Calculations on the point defect V_Y^{0} in YMg2Si2 (P4/mmm) (calculated in a cell of 30 atoms) with LAK yield an electronic DOS in a window of about ±0.4 eV centered on the Fermi energy of 0.277 states/eV per atom.

With DFT-PBEsol, we obtain for the point defect V_Cu^{0} (site 5 of 6) in AlCu6Ag5 (Cm) (calculated in a cell of 36 atoms) an electronic DOS in a window of about ±0.4 eV centered on the Fermi energy of 0.297 states/eV per atom.

Calculations on ordered Y3Mg1.5Zn0.5Ga (Cm) with DFT (r2SCAN) yield an electronic DOS in a window of about ±0.4 eV centered on the Fermi energy of 0.718 states/eV per atom, a modulus of rigidity (Hill average) of 33.27 GPa, a VRH Young's modulus of 83.15 GPa, an energy of mixing ΔE_mix (reference states: Y3Zn2Ga and Y3Mg2Ga, both in space group P-3m1) of -5.094 meV atom⁻¹, a polycrystalline Poisson's ratio ν (Hill average) of 0.250 and a longitudinal acoustic velocity (polycrystalline average) of 4.692 km s⁻¹.

Calculations on the point defect Br_S (site 2 of 6) in Sn4NbS6Se4 (P3m1) (1 in every 24 substituted) with optB88-vdW yield an electronic DOS in a window of about ±0.4 eV centered on the Fermi energy of 0.247 states/eV per atom.